Calculated properties

Crystal	Symmetry	Theory	Debye temperature from elastic wave velocities [K]
W3PN2	P-62c	SevenNet-l3i5 (machine-learned potential)	418.6
Sc4Ga2Ge3O15	Cc	r2SCAN	563.0